Simulation summary

## orthorhombic As4BaPd4Sr (Cmmm)
GGA-PBEsol results
average distance d_avg from Ba to the 16 nearest atoms: 3.392 Å